Simulation summary

We ran transition-state theory on r²SCAN+rVV10 on the reaction Ta(NtBu)(NMe2)3 → C10H26N4Ta* + H* (by C-H scission; Ta(NtBu)(NMe2)3 = (tert-butylimido)tris(dimethylamido)tantalum) at a full inhibitor layer of butanethiol (bound by BuSH → C4H9* + S* + ½ H2; 2.7 per nm²), less one molecule per cell, on W(110) (clean surface) (1.48 nm² cell, gas at 10 Pa) (remark: not checked against measurements; an unconfirmed saddle; assumes that the H is carried off; the inhibitors move aside, over an unknown barrier; with estimated vibrations) and found that its log10 of the net rate per site in s⁻¹ at 150 °C, ignoring competing reactions is -0.9, its log10 of the net rate per site in s⁻¹ at 250 °C, ignoring competing reactions is -2.1 and its log10 of the net rate per site in s⁻¹ at 350 °C, ignoring competing reactions is -2.8.
We ran transition-state theory on RPBE//r²SCAN+rVV10 on the reaction H2O(g) → OH* + H* (dissociative adsorption) at two bonded surface atoms (bare Ge and bare Ge) on otherwise H-saturated Ge(110) (1.36 nm² cell) (remark: r2SCAN+rVV10 missed its lab check on barriers) and found that its decadic logarithm of the rate per available site in 1/s, from the gas phase over the barrier, at 1 Torr and 300 °C is -6.2, its decadic logarithm of the rate per available site in 1/s, from the gas phase over the barrier, at 1 Torr and 400 °C is -4.9 and its decadic logarithm of the rate per available site in 1/s, from the gas phase over the barrier, at 1 Torr and 500 °C is -4.0.
When germanium Ge-Ge bond oxidation (aqueous, oxidizer H₂O₂, cluster model GeH₂(GeH₃)-GeH₃) (3 further explicit waters, etchant at 1 mol/L, one-step oxidation) is calculated with ωB97M-V/SMD//B3LYP-D4 (remark: this method missed its lab check), the relative electronic energy of the pre-reactive complex (separated reactants set to zero) is -26.3 kJ mol⁻¹ and the E_elec(PC) rel. to isolated reactants is -377.5 kJ mol⁻¹.
When an O atom (bonded to 4 Zn; 3.08 Å from the defect) at an O vacancy (charge +2; the missing O was bonded to 2 In, 1 Ga and 1 Zn; nearest metals In at 2.4 Å, In at 2.5 Å, Zn at 2.6 Å, Ga at 2.8 Å and Zn at 2.9 Å) in amorphous In-Ga-Zn oxide (In:Ga:Zn = 2:1:3) is calculated with r²SCAN (remark: not checked against measurements; a learned potential made the glass; without the cell's charged background, about 0.2 eV higher per unit of positive charge; with the core hole its sign may differ), the initial-state chemical shift of the O 1s binding energy from its mean in the defect-free film is 0.67 eV and the initial-state O 1s core-level shift (CLS) from the same atom's binding energy in the pristine structure is 0.39 eV.
We ran ωB97X-D3(BJ) on gaseous CoCl2Br⁺ (quartet, rearranged, cation of: bromodichlorocobalt) and found that its vibrational zero-point energy is 0.085 eV.
When an O atom (bonded to 2 In and 1 Zn; 3.70 Å from the defect) at interstitial H (charge +1; as a hydroxyl; nearest metals Ga at 2.5 Å, Zn at 2.5 Å, Ga at 2.7 Å, Ga at 3.4 Å and In at 3.4 Å) in amorphous InGaZnO4 (cooled at 270 K/ps) is calculated with r²SCAN (remark: not checked against measurements; a learned potential made the glass; without the cell's charged background, about 0.2 eV higher per unit of positive charge; with the core hole its sign may differ), the initial-state chemical shift of the O 1s binding energy from its mean in the defect-free film is -0.37 eV and the initial-state O 1s core-level shift (CLS) from the same atom's binding energy in the pristine structure is 0.03 eV.
We ran r²SCAN+rVV10 on r²SCAN geometries on an extra Rb atom in amorphous SiO2 (charge +1, Fermi level at mid-gap, mean over cells' lowest sites) (remark: not checked against measurements; a learned potential made the glass) and found that its solution energy relative to bulk Rb is -2.75 eV and its insertion energy relative to an isolated Rb atom is -3.58 eV.
When O vacancy near the amorphous Al₂O₃/amorphous InGa₃Zn₂O₈ interface (6.3 Å into the amorphous InGa3Zn2O8 from interface 1, at a site bonded to 1 Ga + 2 In + 1 Zn) is calculated with HISS (remark: one site in one model; shallow levels aren't counted; a lower structure may be missing), the equilibrium charge state for E_F = E_VBM of a-InGa₃Zn₂O₈ is 2 e and the q at E_F = E_CBM of amorphous InGa₃Zn₂O₈ is 0.00 e.
When interstitial O at the asymmetric 61.9° grain boundary (1 -5 5)/(-7 -1 1) (Σ17) in fluorite CoSi2 (site ranked 11 of 77 from the most stable by a learned potential, 0.99 solute atoms per nm²) is calculated with r²SCAN (remark: not checked against measurements; may depend on the cell's size), the impurity segregation energy measured from its most stable position in bulk CoSi₂ (negative if trapped) is -0.44 eV.
We ran r²SCAN (VASP) on Ge on As's site at the coherent twin boundary on (111) in GaAs in F-43m (a rotation twin, charge -1) and found that its QTAIM charge of Ge in the site adjacent to the fault plane is -0.4 e, its distance from Ge on the site closest to the fault plane to its nearest Ga neighbor is 2.397 Å, its Ge off-site displacement (site nearest the fault plane) is 0.00 Å, its Bader charge on Ge in the bulk-like region far from the fault is -0.4 e, its minimum Ge–Ga distance far from the fault plane is 2.396 Å and its off-site shift Δr(Ge) at a site remote from the fault is 0.00 Å.
When SiHBr* on tetragonal MoSi₂(110) (Mo/Si termination) is calculated with rev-vdW-DF2 (remark: some starts fell apart, so it may be short-lived), the net Bader charge of the adsorbate is -0.44 e, the work function change upon adsorption at one adsorbate per 1.25 nm² is 0.22 eV and the harmonic ν_max of the adsorbate is 1496 1/cm.
We ran LDA on polar o-ZrO₂ co-doped on the cation sublattice with Y (6.25%) and Ta (6.25%) ((001) film at +2% biaxial strain, one quasi-random Zr28Y2Ta2O64 cell, lowest unconstrained path found for polarization reversal in 32 formula units) (remark: not checked against measurements; the path passes a structure below both polar states; its saddle is one of uniform reversal) and found that its energy barrier for polarization reversal is 21.8 meV per formula unit.
When randomly placed Pt atoms on Al sites in PtAl in P213 (6.2 per 100 lattice sites, or 12% of the Al sites) is calculated with LDA on PBEsol geometries, the DOS at E_F is 0.35 states/(eV atom).
When O-deficient, In-doped monoclinic Hf₀.₅Zr₀.₅O₂ (P21/c), 18.8% of cation sites holding In and 4.69% of O sites empty for charge neutrality (stress-free, one quasi-random Hf13Zr13In6O61 cell) is calculated with HSE06 on r²SCAN+rVV10 geometries (remark: not checked against measurements; the polar phase is strongly distorted; a more distorted form of the stress-free polar phase is lower), the total energy difference with respect to the polar Pca2_1 polymorph is -72.4 meV per formula unit.
We ran r²SCAN on an O atom (bonded to 1 In and 2 Ga at 1.88 to 2.05 Å) in amorphous In-Ga-Zn oxide (In:Ga:Zn = 2:3:1) (defect-free, quenched sample 2) (remark: such values missed their lab check; a learned potential made the glass) and found that its NQCC C_Q for ¹⁷O is 6.57 MHz and its asymmetry parameter η of the electric field gradient tensor is 0.18.
We ran r²SCAN+rVV10 on a vacuum-separated Hf₀.₅Zr₀.₅O₂ (1̄11) slab containing 5 cation layers and constructed from the monoclinic structure (space group P21/c) (Hf and Zr in alternate planes, with 2 H2O taken up on each face per 44 Å² cell) (remark: this method missed its lab check) and found that its surface energy σ (mean of both faces, relative to the crystal and free H2O at 0 K) is 0.34 J/m² and its binding energy per adsorbed H₂O relative to the pristine film (negative for favorable binding) is -1.499 eV.